{"compound": "Ir3Ru3V2", "space_group": "P-6m2", "method": "optB88-vdW", "average DOS within approximately ±0.4 eV of the Fermi level [states/eV per atom]": 1.058}
{"compound": "AuCu7Sn8", "space_group": "P2/m", "system": "neutral Cu vacancy (site 2 of 5), 32-atom cell", "method": "AM05", "average DOS within approximately ±0.4 eV of the Fermi level [states/eV per atom]": 0.346}
{"compound": "Co4TaZr", "space_group": "F-43m", "system": "substitutional Ir on the Co site (IrCo), substituted fraction x = 1/16", "method": "AM05", "average DOS within approximately ±0.4 eV of the Fermi level [states/eV per atom]": 1.425, "spin polarisation near the Fermi level [%]": -18.34, "net magnetic moment of the simulation cell (spin only) [Bohr magnetons]": 6.782, "highest spin moment of any atom [Bohr magnetons]": 0.537}
{"compound": "Sr2Ca2MgIn3", "space_group": "R3m", "method": "DFT-r2SCAN", "average DOS within approximately ±0.4 eV of the Fermi level [states/eV per atom]": 0.512, "G_VRH [GPa]": 20.00, "Hill Young's modulus E_H [GPa]": 49.50, "ΔH_mix relative to Sr4MgIn3 (R-3m) and Ca4MgIn3 (R-3m) [meV per atom]": 8.737, "Voigt-Reuss-Hill Poisson ratio ν_VRH": 0.238, "longitudinal sound velocity v_l (polycrystalline) [km/s]": 3.747}
{"compound": "VTaC2", "space_group": "P3", "system": "Mo substituting for Ta (site 3 of 3), 1 in 9", "method": "optB88-vdW", "average DOS within approximately ±0.4 eV of the Fermi level [states/eV per atom]": 0.504}
{"compound": "Nb2TiSe6", "system": "sheet", "method": "vdW-DF-C09", "average DOS within approximately ±0.4 eV of the Fermi level [states/eV per atom]": 0.566}
{"compound": "Ni3Ca2As4", "space_group": "P4mm", "method": "DFT-HSE06", "average DOS within approximately ±0.4 eV of the Fermi level [states/eV per atom]": 0.376}
{"compound": "Si2C", "space_group": "Cm", "system": "B substituting for C (site 1 of 4), 1 in 12", "method": "DFT-HSE06", "average DOS within approximately ±0.4 eV of the Fermi level [states/eV per atom]": 0.054}
{"compound": "Pd2AuIn", "space_group": "P4/mmm", "system": "Zn substituting for Au, 1 in 8", "method": "DFT (LDA)", "average DOS within approximately ±0.4 eV of the Fermi level [states/eV per atom]": 0.232}
{"compound": "AgLi2Y2La", "space_group": "I4mm", "method": "rSCAN", "average DOS within approximately ±0.4 eV of the Fermi level [states/eV per atom]": 1.017}
{"compound": "orthorhombic TiLaO3", "space_group": "Pnma", "system": "substitutional Zr on the Ti site (ZrTi), substituted fraction x = 1/8", "method": "DFT-HSE06", "remark": "doubtful: the cells may be in different spin or electronic states, so their differences needn't come from the stated change", "average DOS within approximately ±0.4 eV of the Fermi level [states/eV per atom]": 0.323}
{"compound": "NiBiTe", "space_group": "Pmn21", "system": "Co substituting for Ni, 1 in 8", "method": "r²SCAN+rVV10", "average DOS within approximately ±0.4 eV of the Fermi level [states/eV per atom]": 0.516}